rock-salt stannous telluride (space group Fm-3m), N on the Te site, 1/16 substitution by LDA -> ΔE_sub 1.9 eV